Calculated properties

Within PBEsol, the rutile vanadium dioxide (1 0 0) surface (space group P42/mnm) (thickness t = 11.3 Å) is found to have a near-Fermi-level density of states (DOS, window half-width ≈ 0.2 eV) of 0.485 states/eV per atom, an electron spin polarization in an energy window around E_F of 78.57 % and a maximum atom-resolved spin moment of 0.913 Bohr magnetons.
A slab cut parallel to the (11-20) plane of Hf4Sb2AsP (roughly 8 angstroms thick) was studied in vdW-DF3-opt2, where its near-Fermi-level density of states (DOS, window half-width ≈ 0.2 eV) equals 0.649 states/eV per atom.
monoclinic Al5Ni4Co (space group C2/m) was studied in SCAN+rVV10, where its near-Fermi-level density of states (DOS, window half-width ≈ 0.2 eV) equals 0.471 states/eV per atom.
the tetragonal InZnAgTi (1 1 0) surface (space group P4mm) (thickness t = 6.3 Å) was studied in r²SCAN, where its near-Fermi-level density of states (DOS, window half-width ≈ 0.2 eV) equals 0.814 states/eV per atom.
Within r²SCAN, the hexagonal Co5Ge3 (10-11) surface (space group P63/mcm) (thickness t = 7.4 Å) is found to have a near-Fermi-level density of states (DOS, window half-width ≈ 0.2 eV) of 0.436 states/eV per atom, an electron spin polarization in an energy window around E_F of -12.90 % and a maximum atom-resolved spin moment of 1.756 Bohr magnetons.
Within PBEsol, ZrNbRu2 (space group Fm-3m) is found to have a near-Fermi-level density of states (DOS, window half-width ≈ 0.2 eV) of 0.923 states/eV per atom and a Fermi-surface average of v_F of 3.623 10⁵ m/s.
Within r²SCAN, the trigonal Zn2Au2LaMg (10-10) surface (space group P-3m1) (thickness t = 7.8 Å) is found to have a near-Fermi-level density of states (DOS, window half-width ≈ 0.2 eV) of 0.608 states/eV per atom.
Within r²SCAN+rVV10, CoCu2 (space group P-6m2) is found to have a near-Fermi-level density of states (DOS, window half-width ≈ 0.2 eV) of 0.476 states/eV per atom, an electron spin polarization in an energy window around E_F of -36.66 % and a maximum atom-resolved spin moment of 1.944 Bohr magnetons.
the hexagonal Ga3AuLa3Ge2 (10-10) surface (space group P-62m) (thickness t = 6.3 Å) was studied in N12, where its near-Fermi-level density of states (DOS, window half-width ≈ 0.2 eV) equals 0.448 states/eV per atom.
Within MS0, orthorhombic Ag2GeTe3 (space group Imm2) is found to have a near-Fermi-level density of states (DOS, window half-width ≈ 0.2 eV) of 0.184 states/eV per atom.
The (110) surface of BaCoTaO5 (space group C2/c) (10.6 Å film) was studied in PBEsol, where its near-Fermi-level density of states (DOS, window half-width ≈ 0.2 eV) equals 0.327 states/eV per atom, its electron spin polarization in an energy window around E_F equals -99.96 % and its maximum atom-resolved spin moment equals 2.714 Bohr magnetons.
The (110) surface of MgZr2Pt (space group P4mm) (7.0 Å film) was studied in r²SCAN+SOC, where its near-Fermi-level density of states (DOS, window half-width ≈ 0.2 eV) equals 0.871 states/eV per atom.
Within r²SCAN+SOC, hexagonal AgAu5 (space group P-62m) is found to have a near-Fermi-level density of states (DOS, window half-width ≈ 0.2 eV) of 0.293 states/eV per atom.
The (1 0 0) surface of orthorhombic NaO3 (sodium ozonide) (space group Imm2) (thickness t = 9.3 Å) was studied in r²SCAN (remark: doubtful: the cells may differ in a second way, such as a distortion that only some of them made, so their differences needn't come from the stated change), where its near-Fermi-level density of states (DOS, window half-width ≈ 0.2 eV) equals 0.447 states/eV per atom.
A slab cut parallel to the (110) plane of ZnCo2Si (thickness: approx. 11 Å, indexing: ordered cell) was studied in r²SCAN, where its near-Fermi-level density of states (DOS, window half-width ≈ 0.2 eV) equals 0.676 states/eV per atom.
Within MVS, the (1 1 0) surface of orthorhombic TiB (titanium monoboride) (space group Pnma) (thickness t = 4.1 Å) is found to have a near-Fermi-level density of states (DOS, window half-width ≈ 0.2 eV) of 0.653 states/eV per atom.